Computed values

Within RPBE//rev-vdW-DF2, the reaction CHCCHC* → CCHC* + CH* on Ni(111) (remark: not checked against measurements) is found to have an energy of reaction with all species adsorbed separately of 0.42 eV. Within RPBE//rev-vdW-DF2, splitting of chemisorbed CH2NCH2 into adsorbed CH2NCH and a hydrogen adatom on Si-terminated WSi2(112) with the tetragonal structure (remark: not checked against measurements) is found to have an energy of reaction with all species adsorbed separately of 0.29 eV.